Computed values

Formula & Space group & Case & Method & Ionization potential [eV] \\
\hline
Ge3SeS2 (001) surface & No. 11 & terminated by S over Ge, from the bulk band edges & hybrid DFT (HSE06) & 5.16 \\
Cs2Na3TlO4 (011) surface & No. 14 & terminated by O over Na, from the bulk band edges & DFT (r2SCAN) & 3.36 \\